Computed values

intermetallic NbAl₃ (space group I4/mmm), D0₂₂ type, tensile loading along [100] superimposed on 2 GPa hydrostatic tension held fixed, remaining stresses relaxed, stress and strain referred to the hydrostatically stretched state | r²SCAN (remark: past the first instability in r2SCAN) | distance between the Nb-Al neighbours that the load stretches most (at 15% tensile strain): 3.114 Å | distance between the Nb-Al neighbours that the load stretches most (at 15.7% tensile strain): 3.127 Å | distance between the Nb-Al neighbours that the load stretches most (at 16.2% tensile strain): 3.138 Å | distance between the Nb-Al neighbours that the load stretches most (at 16.9% tensile strain): 3.150 Å | distance between the Nb-Al neighbours that the load stretches most (at 17.5% tensile strain): 3.165 Å